Ac2GeF8 (C2)
functional: r²SCAN + SOC
VB spin splitting: 22 meV
SOC-induced conduction-band spin splitting: 1 meV

hexagonal rubidium arsenide (P6_3/mmc)
functional: r²SCAN + SOC
VB spin splitting: 0.00 meV
VB spin-splitting coefficient α: 0.00 eV Å
SOC-induced conduction-band spin splitting: 0.00 meV
spin-splitting strength α in the conduction band: 0.00 eV Å

monoclinic tribarium tungstate (C2/m)
functional: r²SCAN + SOC
VB spin splitting: 0.00 meV
VB spin-splitting coefficient α: 0.00 eV Å
SOC-induced conduction-band spin splitting: 0.00 meV
spin-splitting strength α in the conduction band: 0.00 eV Å

orthorhombic TlLaZnSe3 (Cmcm)
functional: r²SCAN + SOC
VB spin splitting: 0.00 meV
VB spin-splitting coefficient α: 0.00 eV Å
SOC-induced conduction-band spin splitting: 0.00 meV
spin-splitting strength α in the conduction band: 0.00 eV Å

monoclinic C22H16O2 (Pc)
functional: r²SCAN + SOC
VB spin splitting: 0.00 meV
SOC-induced conduction-band spin splitting: 0.00 meV

trigonal Ac3Mg2VO9 (P-3m1)
functional: r²SCAN + SOC
VB spin splitting: 0.00 meV
VB spin-splitting coefficient α: 0.00 eV Å
SOC-induced conduction-band spin splitting: 0.00 meV
spin-splitting strength α in the conduction band: 0.00 eV Å

CsSb2 (C2/m)
functional: r²SCAN + SOC
VB spin splitting: 0.00 meV
VB spin-splitting coefficient α: 0.00 eV Å
SOC-induced conduction-band spin splitting: 0.00 meV
spin-splitting strength α in the conduction band: 0.00 eV Å

monoclinic C7H6BNO3 (P2_1/c)
functional: r²SCAN + SOC
VB spin splitting: 0.00 meV
VB spin-splitting coefficient α: 0.00 eV Å
SOC-induced conduction-band spin splitting: 0.00 meV
spin-splitting strength α in the conduction band: 0.00 eV Å

cubic ordered Na0.5Li0.5SrH3 (Fm-3m)
functional: r²SCAN + SOC
VB spin splitting: 0.00 meV
VB spin-splitting coefficient α: 0.00 eV Å
SOC-induced conduction-band spin splitting: 0.00 meV
spin-splitting strength α in the conduction band: 0.00 eV Å

BaZn2(BO3)2 (P212121)
functional: r²SCAN + SOC
VB spin splitting: 5 meV
VB spin-splitting coefficient α: 0.06 eV Å
SOC-induced conduction-band spin splitting: 0.00 meV

hexagonal strontium fluorovanadate (P6_3/m)
functional: r²SCAN + SOC
VB spin splitting: 0.00 meV
VB spin-splitting coefficient α: 0.00 eV Å
SOC-induced conduction-band spin splitting: 0.00 meV
spin-splitting strength α in the conduction band: 0.00 eV Å

AgN2HO6 (C2/c)
functional: r²SCAN + SOC
VB spin splitting: 0.00 meV
VB spin-splitting coefficient α: 0.00 eV Å
SOC-induced conduction-band spin splitting: 0.00 meV
spin-splitting strength α in the conduction band: 0.00 eV Å

tetragonal NaSbBr2F4 (P4_2/m)
functional: r²SCAN + SOC
VB spin splitting: 0.00 meV
VB spin-splitting coefficient α: 0.00 eV Å
SOC-induced conduction-band spin splitting: 0.00 meV
spin-splitting strength α in the conduction band: 0.00 eV Å

monoclinic MgGa2Cl8 (C2/c)
functional: r²SCAN + SOC
VB spin splitting: 0.00 meV
VB spin-splitting coefficient α: 0.00 eV Å
SOC-induced conduction-band spin splitting: 0.00 meV
spin-splitting strength α in the conduction band: 0.00 eV Å

hexagonal Ca4Cu3Zn2As5 (P6_3/mmc)
functional: r²SCAN + SOC
VB spin splitting: 0.00 meV
VB spin-splitting coefficient α: 0.00 eV Å
SOC-induced conduction-band spin splitting: 0.00 meV
spin-splitting strength α in the conduction band: 0.00 eV Å

triclinic C18H15ClN2 (P-1)
functional: r²SCAN + SOC
VB spin splitting: 0.00 meV
VB spin-splitting coefficient α: 0.00 eV Å
SOC-induced conduction-band spin splitting: 0.00 meV
spin-splitting strength α in the conduction band: 0.00 eV Å

triclinic RbCuNb3Cl9 (P-1)
functional: r²SCAN + SOC
VB spin splitting: 0.00 meV
VB spin-splitting coefficient α: 0.00 eV Å
SOC-induced conduction-band spin splitting: 0.00 meV
spin-splitting strength α in the conduction band: 0.00 eV Å

1:2 ordered perovskite barium magnesium tantalate
functional: r²SCAN + SOC
VB spin splitting: 0.00 meV
VB spin-splitting coefficient α: 0.00 eV Å
split-off gap in the conduction band: 0.33 eV
SOC-induced conduction-band spin splitting: 0.00 meV
spin-splitting strength α in the conduction band: 0.00 eV Å

monoclinic Sr2Mg2As3 (C2/m)
functional: r²SCAN + SOC
VB spin splitting: 0.00 meV
VB spin-splitting coefficient α: 0.00 eV Å
SOC-induced conduction-band spin splitting: 0.00 meV
spin-splitting strength α in the conduction band: 0.00 eV Å

orthorhombic La2TiVN5 (Cmc2_1)
functional: r²SCAN + SOC
VB spin splitting: 0.00 meV
VB spin-splitting coefficient α: 0.08 eV Å
SOC-induced conduction-band spin splitting: 0.00 meV

monoclinic NaMgAuTe2 (P2/c)
functional: r²SCAN + SOC
VB spin splitting: 0.00 meV
VB spin-splitting coefficient α: 0.00 eV Å
SOC-induced conduction-band spin splitting: 0.00 meV
spin-splitting strength α in the conduction band: 0.00 eV Å

monoclinic SrSi7N10 (Pc)
functional: r²SCAN + SOC
VB spin splitting: 0.00 meV
SOC-induced conduction-band spin splitting: 0.00 meV

triclinic ordered K2Sn0.5Si0.5S3 (P1)
functional: r²SCAN + SOC
VB spin splitting: 14 meV
SOC-induced conduction-band spin splitting: 0.00 meV

triclinic C24H34O2S2 (P-1)
functional: r²SCAN + SOC
VB spin splitting: 0.00 meV
VB spin-splitting coefficient α: 0.00 eV Å
SOC-induced conduction-band spin splitting: 0.00 meV
spin-splitting strength α in the conduction band: 0.00 eV Å